Calculated properties

At the rigid-ion Morse (force field) level, Ruddlesden-Popper Ba2SnO4 (I4/mmm) (+1.5% biaxial strain in the (001) plane) shows a wavenumber of the lowest-lying optical phonon at the Brillouin zone centre (negative if imaginary) of 84.37 cm-1. According to r2SCAN+D4, AgAuO (Cmme, orthorhombic) (+2.4% [100] uniaxial strain) has an electron band mass of 0.52 m₀. According to PET-OMat-S (machine-learned potential), Fe₂IrPd₂Ni₃ (Pmm2, orthorhombic) (remark: without LO-TO splitting) has a highest phonon wavenumber at q = 0 (without LO–TO splitting) of 252 cm-1. According to PBE+D3(BJ), AlB3N4 (Imm2) (remark: doubtful) has a hole conductivity effective mass (directional harmonic mean) of 1.118 m₀. According to PBE, CrTaC₂ (R3̄m, rhombohedral) (antiferromagnetic order between adjacent (101̄1) planes) has a volume per atom of 10.1 Å3/atom. According to PBEsol+U, a nanosheet of ZnH₂O₂ has an electron band mass of 0.58 m₀. According to PBEsol, RuCo₂NiSi₈ (P2/m, monoclinic) (biaxially strained by +1% in the (001) plane) has a longest Co–X distance (X = first-shell neighbor) of 2.348 Å and an εzz (z normal to the (001) plane) of -0.930 %. At the LDA level, SnSi₅C₆ (P3m1, trigonal) (+3% [112̄0] uniaxial strain) shows an average lateral strain of -0.504 %. According to SevenNet-l3i5 (machine-learned potential), Fe₃Co₄Ni (Amm2, orthorhombic) has a formation energy of -0.07 eV atom⁻¹. According to r2SCAN+D3(BJ)-ATM, In₃AlP₄ (P4̄3m, cubic) (remark: without LO-TO splitting) has a highest phonon wavenumber at q = 0 (without LO–TO splitting) of 401 cm-1. At the MACE-MPA-0 (machine-learned potential) level, Cd₆S₃SeTe₂ (Pmm2, orthorhombic) shows a compression modulus of 42 GPa. At the PBE level, MgCdZnSe₃ (P3m1, trigonal) (same cell size and shape as MgCdZnS₃) shows a calculated lowest direct bandgap of 1.415 eV. According to PBE, Be (Im-3m) (remark: doubtful) has an average DOS within approximately ±0.2 eV of the Fermi level of 0.123 states/eV per atom. At the PBE level, Fe₄Pd₇Cu₁₇ (P4/mmm, tetragonal) shows a unit-cell parameter a of 3.713 Å and a unit-cell parameter c of 26.23 Å. At the LDA level, Nb₂W₃C₂N₃ (Pm, monoclinic) shows a unit-cell parameter a of 5.024 Å, a unit-cell edge length b of 2.819 Å, a unit-cell parameter c of 7.670 Å, a D_calc of 12.99 g/cc, an average distance from each atom to its closest neighbor of 2.176 Å and a β (conventional cell) of 109.1 °. According to HSE06+D3(BJ), lithium bismuthide (Li₃Bi) (Fm3̄m, cubic) (P = 2 GPa) has a calculated lowest direct bandgap of 2.056 eV.